Q: What does PBE give for SrBaTi2O6 [P4/mmm]?
A: The me* is 0.55 mₑ.

Q: What does PBEsol give for tetragonal SrPbTi2O6 [#121] (ε_biax = -0.5% in the (001) plane) (remark: doubtful: the result may have an error that comes from the set-up or the analysis)?
A: The me* is 0.65 mₑ.

Task: estimate the PBE result for rhombohedral KAsF6 [#148].
Answer: me* 0.89 mₑ

Task: estimate the PBE result for tetragonal CsPbBrCl2 [#123].
Answer: me* 0.23 mₑ

Task: estimate the LAK result for rhombohedral Al2AsSb [#160].
Answer: me* 0.14 mₑ

Task: estimate the RPBE result for orthorhombic CaZn3O4 [#25].
Answer: me* 0.27 mₑ

Task: estimate the PBEsol result for M'-YTaO4 [#13].
Answer: me* 1.67 mₑ

Q: What does rSCAN give for monoclinic InAl5P6 [#8] (lattice fixed to that of GaAl5P6) (remark: doubtful)?
A: The me* is 0.34 mₑ.

Q: What does r2SCAN give for trigonal Y3Sc2InN6 [#156]?
A: The me* is 0.38 mₑ.

Q: What does LDA give for SbTaN2O [Fmmm]?
A: The me* is 0.21 mₑ.

Task: estimate the LDA result for rhombohedral GeBi2Te4 [#166].
Answer: me* 0.12 mₑ

Q: What does PBE give for orthorhombic CoNiF4 [#65] (remark: doubtful)?
A: The me* is 9.25 mₑ.